Simulation summary

Q: What does r²SCAN give for polar orthorhombic (Pca21) Hf0.5Zr0.5O2 with Zn on 9.38% of the cation sites and compensating vacancies on 4.69% of the O sites (stress-free, one quasi-random Zr15Hf14Zn3O61 cell, single domain, axis 1 the long one and 3 along the polarization as counted from fluorite) (remark: not checked against measurements; linear only in small strains)?
A: The elastic constant C11 is 324 GPa, the elastic constant C22 is 355 GPa, the elastic constant C33 is 356 GPa, the elastic constant C23 is 120 GPa, the elastic constant C13 is 100 GPa and the elastic constant C12 is 129 GPa.

Task: estimate the r2SCAN+rVV10 result for wurtzite-type AlN with lanthanum substituted on 16.7% of the cation sites ((0001) film, +3% epitaxial strain, one Al40La8N48 SQS supercell, single-domain state) (remark: not checked against measurements).
Answer: elastic constant C11 250 GPa, elastic constant C12 99 GPa, elastic constant C13 98 GPa, elastic constant C33 263 GPa and elastic constant C44 88 GPa

Task: estimate the r2SCAN+rVV10 result for Be and Sn co-doped wurtzite AlN (16.7% and 16.7% of cation sites, respectively) (unstressed single-domain crystal, disorder represented by a single Al32Be8Sn8N48 quasirandom cell) (remark: not checked against measurements).
Answer: elastic constant C11 359 GPa, elastic constant C12 127 GPa, elastic constant C13 104 GPa, elastic constant C33 344 GPa and elastic constant C44 105 GPa

Q: What does r²SCAN give for wurtzite GaN with Mg on 25% of the cation sites and Ti on 25% of the cation sites (stress-free, one quasi-random Ga24Mg12Ti12N48 cell, single domain) (remark: not checked against measurements)?
A: The elastic constant C11 is 280 GPa, the elastic constant C12 is 127 GPa, the elastic constant C13 is 111 GPa, the elastic constant C33 is 248 GPa and the elastic constant C44 is 78 GPa.

Q: What does r²SCAN give for polar orthorhombic (Pca21) Hf0.5Zr0.5O2 with Al on 6.25% of the cation sites and compensating vacancies on 1.56% of the O sites ((001) film, -1% biaxial strain, Hf15Zr15Al2O63 SQS cell, single domain, axis 1 = long axis, axis 3 ∥ P (fluorite reference)) (remark: not checked against measurements)?
A: The elastic constant C11 is 348 GPa, the elastic constant C22 is 398 GPa, the elastic constant C33 is 411 GPa, the elastic constant C23 is 139 GPa, the elastic constant C13 is 101 GPa and the elastic constant C12 is 147 GPa.

Task: estimate the r²SCAN result for wurtzite AlN with La on 25% of the cation sites (stress-free, one quasi-random Al36La12N48 cell, single domain) (remark: not checked against measurements).
Answer: elastic constant C11 248 GPa, elastic constant C12 116 GPa, elastic constant C13 98 GPa, elastic constant C33 273 GPa and elastic constant C44 68 GPa

Q: What does GGA-PBEsol give for wurtzite GaN with Ca on 8.33% of the cation sites and Zr on 8.33% of the cation sites ((0001) film at 0% biaxial strain, one quasi-random Ga40Ca4Zr4N48 cell, single domain) (remark: not checked against measurements)?
A: The elastic constant C11 is 281 GPa, the elastic constant C12 is 127 GPa, the elastic constant C13 is 104 GPa, the elastic constant C33 is 280 GPa and the elastic constant C44 is 74 GPa.

Q: What does DFT-LDA give for polar orthorhombic (Pca21) ZrO2 with La on 12.5% of the cation sites and compensating vacancies on 3.12% of the O sites, with the dopants filling adjacent cation planes in turn, normal to the polar phase's b axis (stress-free, Zr28La4O62 cell, single domain, axis 1 the long one and 3 along the polarization as counted from fluorite) (remark: not checked against measurements; linear only in small strains)?
A: The elastic constant C11 is 309 GPa, the elastic constant C22 is 362 GPa, the elastic constant C33 is 357 GPa, the elastic constant C23 is 140 GPa, the elastic constant C13 is 112 GPa and the elastic constant C12 is 151 GPa.

Task: estimate the HSE result for polar orthorhombic (Pca21) HfO2 with Nd on 12.5% of the cation sites and compensating vacancies on 3.12% of the O sites (zero stress, single Hf28Nd4O62 SQS, single domain, axis 1 ∥ long axis, axis 3 ∥ P (fluorite reference)) (remark: not checked against measurements; the polar phase is strongly distorted).
Answer: elastic constant C11 284 GPa, elastic constant C22 399 GPa, elastic constant C33 383 GPa, elastic constant C23 129 GPa, elastic constant C13 75 GPa and elastic constant C12 114 GPa

Task: estimate the r²SCAN result for Hf0.5Zr0.5O2 (polar orthorhombic, No. 29) doped with Ca and Nb on 6.25% and 12.5% of the cation sites respectively (zero stress, single Hf13Zr13Nb4Ca2O64 SQS, single domain, axis 1 ∥ long axis, axis 3 ∥ P (fluorite reference)) (remark: not checked against measurements).
Answer: elastic constant C11 323 GPa, elastic constant C22 370 GPa, elastic constant C33 361 GPa, elastic constant C23 121 GPa, elastic constant C13 92 GPa and elastic constant C12 122 GPa

Q: What does r²SCAN give for polar orthorhombic (Pca21) ZrO2 with Sr on 3.12% of the cation sites and compensating vacancies on 1.56% of the O sites ((001) film, -2% biaxial strain, Zr31SrO63 SQS cell, single domain, axis 1 = long axis, axis 3 ∥ P (fluorite reference)) (remark: not checked against measurements)?
A: The elastic constant C11 is 410 GPa, the elastic constant C22 is 365 GPa, the elastic constant C33 is 388 GPa, the elastic constant C23 is 137 GPa, the elastic constant C13 is 128 GPa and the elastic constant C12 is 179 GPa.

Q: What does r²SCAN give for polar orthorhombic (Pca21) HfO2 with Ca on 3.12% of the cation sites and compensating vacancies on 1.56% of the O sites ((001) film, -1% biaxial strain, Hf31CaO63 SQS cell, single domain, axis 1 = long axis, axis 3 ∥ P (fluorite reference)) (remark: not checked against measurements)?
A: The elastic constant C11 is 415 GPa, the elastic constant C22 is 406 GPa, the elastic constant C33 is 415 GPa, the elastic constant C23 is 140 GPa, the elastic constant C13 is 127 GPa and the elastic constant C12 is 171 GPa.

Q: What does DFT-LDA give for wurtzite GaN with Y on 33.3% of the cation sites ((0001) film at +2% biaxial strain, one quasi-random Ga32Y16N48 cell, single domain) (remark: not checked against measurements)?
A: The elastic constant C11 is 227 GPa, the elastic constant C12 is 121 GPa, the elastic constant C13 is 112 GPa, the elastic constant C33 is 201 GPa and the elastic constant C44 is 72 GPa.

Q: What does r2SCAN+rVV10 give for wurtzite-type GaN with lutetium substituted on 8.33% of the cation sites ((0001) film, +3% epitaxial strain, one Ga44Lu4N48 SQS supercell, single-domain state) (remark: not checked against measurements)?
A: The elastic constant C11 is 285 GPa, the elastic constant C12 is 98 GPa, the elastic constant C13 is 95 GPa, the elastic constant C33 is 289 GPa and the elastic constant C44 is 95 GPa.

Task: estimate the HSE result for wurtzite-type ZnO with magnesium substituted on 25% of the cation sites (unstressed single-domain crystal, disorder represented by a single Zn36Mg12O48 quasirandom cell) (remark: not checked against measurements).
Answer: elastic constant C11 210 GPa, elastic constant C12 116 GPa, elastic constant C13 101 GPa, elastic constant C33 204 GPa and elastic constant C44 46 GPa

Q: What does DFT-LDA give for polar orthorhombic (Pca21) Hf0.5Zr0.5O2 with Ba on 3.12% of the cation sites and compensating vacancies on 1.56% of the O sites ((111) film, -1% biaxial strain, Zr16Hf15BaO63 SQS cell, single domain, axis 1 = long axis, axis 3 ∥ P (fluorite reference)) (remark: not checked against measurements)?
A: The elastic constant C11 is 413 GPa, the elastic constant C22 is 371 GPa, the elastic constant C33 is 358 GPa, the elastic constant C23 is 124 GPa, the elastic constant C13 is 134 GPa and the elastic constant C12 is 167 GPa.

Task: estimate the DFT-LDA result for polar orthorhombic (Pca21) ZrO2 with Ca on 3.12% of the cation sites and compensating vacancies on 1.56% of the O sites ((111) film, +1% biaxial strain, Zr31CaO63 SQS cell, single domain, axis 1 = long axis, axis 3 ∥ P (fluorite reference)) (remark: not checked against measurements).
Answer: elastic constant C11 357 GPa, elastic constant C22 376 GPa, elastic constant C33 371 GPa, elastic constant C23 128 GPa, elastic constant C13 120 GPa and elastic constant C12 149 GPa

Q: What does DFT-LDA give for wurtzite-type GaN with ytterbium substituted on 16.7% of the cation sites (unstressed single-domain crystal, disorder represented by a single Ga40Yb8N48 quasirandom cell) (remark: not checked against measurements)?
A: The elastic constant C11 is 301 GPa, the elastic constant C12 is 139 GPa, the elastic constant C13 is 120 GPa, the elastic constant C33 is 293 GPa and the elastic constant C44 is 79 GPa.

Q: What does r2SCAN+rVV10 give for Zn and W co-doped wurtzite AlN (6.25% and 2.08% of cation sites, respectively) (unstressed single-domain crystal, disorder represented by a single Al44Zn3WN48 quasirandom cell) (remark: not checked against measurements)?
A: The elastic constant C11 is 387 GPa, the elastic constant C12 is 140 GPa, the elastic constant C13 is 108 GPa, the elastic constant C33 is 351 GPa and the elastic constant C44 is 113 GPa.

Task: estimate the GGA-PBEsol result for wurtzite-type GaN with scandium substituted on 25% of the cation sites ((0001) film, -2% epitaxial strain, one Ga36Sc12N48 SQS supercell, single-domain state) (remark: not checked against measurements).
Answer: elastic constant C11 305 GPa, elastic constant C12 153 GPa, elastic constant C13 124 GPa, elastic constant C33 301 GPa and elastic constant C44 67 GPa

Q: What does r2SCAN+rVV10 give for wurtzite AlN with 8.33% Y on the cation sublattice, the Y atoms occupying only every other basal plane (variable-cell relaxation to zero stress, Al44Y4N48 supercell, single-domain state) (remark: not checked against measurements)?
A: The elastic constant C11 is 358 GPa, the elastic constant C12 is 141 GPa, the elastic constant C13 is 113 GPa, the elastic constant C33 is 342 GPa and the elastic constant C44 is 107 GPa.

Q: What does r2SCAN+rVV10 give for Hf0.5Zr0.5O2 (polar orthorhombic, No. 29) doped with Y and Ta on 6.25% and 6.25% of the cation sites respectively ((001) film, 0% biaxial strain, Hf14Zr14Y2Ta2O64 SQS cell, single domain, axis 1 = long axis, axis 3 ∥ P (fluorite reference)) (remark: not checked against measurements)?
A: The elastic constant C11 is 380 GPa, the elastic constant C22 is 397 GPa, the elastic constant C33 is 383 GPa, the elastic constant C23 is 129 GPa, the elastic constant C13 is 114 GPa and the elastic constant C12 is 149 GPa.

Q: What does r2SCAN+rVV10 give for B and Gd co-doped wurtzite AlN (8.33% and 8.33% of cation sites, respectively) (unstressed single-domain crystal, disorder represented by a single Al40B4Gd4N48 quasirandom cell) (remark: not checked against measurements)?
A: The elastic constant C11 is 331 GPa, the elastic constant C12 is 129 GPa, the elastic constant C13 is 120 GPa, the elastic constant C33 is 327 GPa and the elastic constant C44 is 100 GPa.

Q: What does r2SCAN+rVV10 give for Mg and Si co-doped wurtzite AlN (8.33% and 8.33% of cation sites, respectively) ((0001) film, +2% epitaxial strain, one Al40Mg4Si4N48 SQS supercell, single-domain state) (remark: not checked against measurements)?
A: The elastic constant C11 is 354 GPa, the elastic constant C12 is 108 GPa, the elastic constant C13 is 105 GPa, the elastic constant C33 is 305 GPa and the elastic constant C44 is 124 GPa.

Q: What does r²SCAN give for Pca2₁ ZrO2 with 18.8% Ce on the cation sites (zero stress, single Zr26Ce6O64 SQS, single domain, axis 1 ∥ long axis, axis 3 ∥ P (fluorite reference)) (remark: not checked against measurements)?
A: The elastic constant C11 is 313 GPa, the elastic constant C22 is 379 GPa, the elastic constant C33 is 377 GPa, the elastic constant C23 is 137 GPa, the elastic constant C13 is 108 GPa and the elastic constant C12 is 131 GPa.

Q: What does r2SCAN+rVV10 give for polar orthorhombic (Pca21) ZrO2 with Ba on 3.12% of the cation sites and compensating vacancies on 1.56% of the O sites ((001) film, -2% biaxial strain, Zr31BaO63 SQS cell, single domain, axis 1 = long axis, axis 3 ∥ P (fluorite reference)) (remark: not checked against measurements)?
A: The elastic constant C11 is 419 GPa, the elastic constant C22 is 351 GPa, the elastic constant C33 is 374 GPa, the elastic constant C23 is 132 GPa, the elastic constant C13 is 128 GPa and the elastic constant C12 is 180 GPa.

Q: What does r2SCAN+rVV10 give for wurtzite Al0.75Sc0.25N with O on 6.25% of the anion sites and compensating vacancies on 2.08% of the cation sites ((0001) film at 0% biaxial strain, one quasi-random Al35Sc12N45O3 cell, single domain) (remark: not checked against measurements)?
A: The elastic constant C11 is 317 GPa, the elastic constant C12 is 145 GPa, the elastic constant C13 is 121 GPa, the elastic constant C33 is 251 GPa and the elastic constant C44 is 101 GPa.

Task: estimate the HSE result for polar orthorhombic (Pca21) Hf0.5Zr0.5O2 with Sb on 12.5% of the cation sites and compensating vacancies on 3.12% of the O sites (zero stress, single Hf14Zr14Sb4O62 SQS, single domain, axis 1 ∥ long axis, axis 3 ∥ P (fluorite reference)) (remark: not checked against measurements).
Answer: elastic constant C11 231 GPa, elastic constant C22 320 GPa, elastic constant C33 310 GPa, elastic constant C23 100 GPa, elastic constant C13 59 GPa and elastic constant C12 101 GPa

Q: What does GGA-PBEsol give for Mg and Zr co-doped wurtzite GaN (8.33% and 8.33% of cation sites, respectively) ((0001) film, +2% epitaxial strain, one Ga40Mg4Zr4N48 SQS supercell, single-domain state) (remark: not checked against measurements)?
A: The elastic constant C11 is 276 GPa, the elastic constant C12 is 104 GPa, the elastic constant C13 is 93 GPa, the elastic constant C33 is 268 GPa and the elastic constant C44 is 84 GPa.

Task: estimate the HSE result for polar orthorhombic (Pca21) Hf0.5Zr0.5O2 with Mn on 9.38% of the cation sites and compensating vacancies on 4.69% of the O sites (zero stress, single Zr15Hf14Mn3O61 SQS, single domain, axis 1 ∥ long axis, axis 3 ∥ P (fluorite reference)) (remark: not checked against measurements).
Answer: elastic constant C11 311 GPa, elastic constant C22 367 GPa, elastic constant C33 368 GPa, elastic constant C23 122 GPa, elastic constant C13 100 GPa and elastic constant C12 128 GPa

Task: estimate the r²SCAN result for polar orthorhombic (Pca21) HfO2 with Y on 12.5% of the cation sites and compensating vacancies on 3.12% of the O sites ((001) film, 0% biaxial strain, Hf28Y4O62 SQS cell, single domain, axis 1 = long axis, axis 3 ∥ P (fluorite reference)) (remark: not checked against measurements).
Answer: elastic constant C11 343 GPa, elastic constant C22 381 GPa, elastic constant C33 388 GPa, elastic constant C23 131 GPa, elastic constant C13 111 GPa and elastic constant C12 140 GPa

Task: estimate the DFT-LDA result for w-AlN with 6.25% Hf and 2.08% compensating vacancies on the cation sublattice (unstressed single-domain crystal, disorder represented by a single Al44Hf3N48 quasirandom cell) (remark: not checked against measurements).
Answer: elastic constant C11 359 GPa, elastic constant C12 143 GPa, elastic constant C13 115 GPa, elastic constant C33 311 GPa and elastic constant C44 105 GPa